Simulation summary

Calculations on substitutional vanadium on the Al site in Al4SnO7 (aluminum tin oxide) (Pmn21) (4b lattice site, (x, y, z) = (0.24, 0.67, 0.01), growth limit where this defect forms most easily) with r2SCAN with HSE06 band edges yield an E_f(q = +2, EF = E_VBM) of -2.34 eV, an E_f(q = +1, EF = E_VBM) of -1.26 eV, an E_f(q = 0, EF = E_VBM) of 0.69 eV, an E_f(q = -1, EF = E_VBM) of 5.02 eV, an E_f(q = -2, EF = E_VBM) of 9.49 eV and an E_f(q = -3, EF = E_VBM) of 14.23 eV.